RPBE on r²SCAN geometries gives vacancy-mediated migration of Cr in Ta<sub>2</sub>N [P-31m, #162] (substitutional on the Ta site, paired with a Ta vacancy, chemical potentials limited by the elemental phases or spontaneous vacancy formation, competing compounds neglected) (remark: the same calculation in r2SCAN missed its lab check; diffusion in real samples may be far faster) an E<sub>a</sub> for diffusion, equilibrium c<sub>v</sub>, Ta-rich of 4.79 eV and an E<sub>a</sub> for diffusion, equilibrium c<sub>v</sub>, N-rich of 3.61 eV.